Simulation summary

Crystal & Symmetry & Functional & Volume [Å³/atom] \\
\hline
As3Na & R-3m & DFT (r2SCAN) & 35.0 \\